Formula & Symmetry & Case & Method & Remark & Result & measured \\
\hline
RaBaTi2Se6 & No. 26 & no spin & HSEsol & - & computed least direct gap 0.42 eV; density 6.00 g/cm³ & - \\
Cs4CuO4 & C2/m & - & DFT-r2SCAN & the magnetic order is undecided & net moment 0.11 μB per atom & - \\
KCoO2 & No. 92 & - & r2SCAN+U & - & largest altermagnetic splitting 0.34 eV; mean altermagnetic splitting 0.028 eV; lead of the best altermagnetic order over the best other 51.6 meV per magnetic atom & - \\
LiAu7 & No. 229 & - & DFT-r2SCAN & - & volume 17.3 Å³ per atom & - \\
RbFeF3 & No. 166 & - & r2SCAN+rVV10 & - & volume 14.7 Å³ per atom & - \\
Nd2Ru3Si3 & No. 129 & - & DFT-r2SCAN & 4f moments left out & net moment 0.00 μB per atom & - \\
CdTiI6 & No. 146 & - & DFT-HSE06 & - & computed least direct gap 1.72 eV & - \\
Ag2CuV2F14 & No. 4 & - & r2SCAN+U+rVV10 & - & largest atomic moment 0.72 μB; magnetisation 0.00 T; lead of parallel spins over the best other order -64 meV per magnetic atom & - \\
PbU2O4F4 & No. 12 & - & r2SCAN+rVV10 & - & volume 15.6 Å³ per atom & - \\
La3TiBi5 & No. 193 & - & r2SCAN+rVV10 & - & bulk modulus 60 GPa & - \\
CuReO4 & No. 216 & no spin & DFT-r2SCAN & - & energy of formation -1.40 eV per atom & - \\
KFeTi2Se5 & P21/m & - & DFT-r2SCAN & - & largest atomic moment 3.34 μB; magnetisation 0.00 T; size of the spin polarisation at Fermi level 0.0 %; lead of parallel spins over the best other order -17 meV per magnetic atom & - \\
LiIr2P2 & P3121 & - & DFT-r2SCAN & - & computed band gap 0.00 eV & - \\
KNiCl3 & No. 62 & element: Ni & r2SCAN+U+V & - & mean U by linear response in r2SCAN 5.63 eV; mean V to the ligands by linear response in r2SCAN 0.26 eV & - \\
LiMg2HgF6 & No. 148 & - & DFT-HSE06 & - & computed band gap 4.55 eV & - \\
KNaPd & P63/mmc & - & DFT-r2SCAN & - & energy of formation 0.10 eV per atom & - \\
Li5Co3N3 & No. 189 & - & DFT-r2SCAN & - & volume 11.4 Å³ per atom & - \\
Sn2BrF3 & No. 63 & - & r2SCAN+rVV10 & - & density 5.02 g/cm³; energy above competing phases 13 meV/atom; cohesive energy 3.89 eV/atom & - \\
AlB3O6 & No. 109 & - & DFT-PBE & - & energy of formation -2.39 eV per atom & - \\
KPt3BiTe2 & No. 166 & - & the learned potential PET-MAD, at its own relaxed structure and not DFT's & - & volume in a learned potential, at its own relaxed structure 26.44 Å³ per atom; formation energy in a learned potential, at its own relaxed structures -0.387 eV per atom; energy above rivals in a learned potential, at its own relaxed structures 157 meV per atom & - \\
matlockite-type PbBrF & - & - & DFT-PBE & - & density 6.88 g/cm³; energy above competing phases -6 meV/atom; cohesive energy 3.49 eV/atom & - \\
MgV2N4 & No. 164 & - & r2SCAN+rVV10 & - & volume 11.0 Å³ per atom & - \\
CsGeH3 & No. 11 & - & G0W0 with the Bethe-Salpeter equation (from r2SCAN) & estimated for the indirect exciton, with the direct one at 3.97 eV & computed optical gap by G0W0 and the Bethe-Salpeter equation 3.72 eV & - \\
MgGa2Br4 & Fd-3m & - & DFT-PBE & - & density 3.40 g/cm³; energy above competing phases 72 meV/atom; cohesive energy 2.67 eV/atom & - \\
quartz-type BPO4 & P3121 & compare: structure & DFT (LDA) & - & computed band gap in LDA 7.31 eV & - \\
BaEr6Ir2Po2 & No. 44 & - & DFT-r2SCAN & - & density 10.29 g/cm³; energy above competing phases 154 meV/atom; states at Fermi level 0.63 per eV per atom & - \\
Mn2Cu3Si & P63/mmc & - & DFT-r2SCAN & - & net moment 0.00 μB per atom & - \\
alpha-GeTe & R3m & - & DFT-PBEsol & - & density 6.35 g/cm³ & density = 6.2 g/cm³ \\
PtI3 & No. 15 & - & DFT-HSE06 & - & computed least direct gap 1.01 eV & - \\
C2H3N2S2 & No. 1 & - & r2SCAN+D3 & - & energy of formation 0.07 eV per atom & - \\
Bi3O4Cl & P4/mmm & - & DFT-r2SCAN & - & density 8.61 g/cm³; energy above competing phases -1 meV/atom; cohesive energy 3.79 eV/atom & - \\
Ti5Sn2Si & No. 140 & - & DFT-PBE & - & net moment 0.00 μB per atom & - \\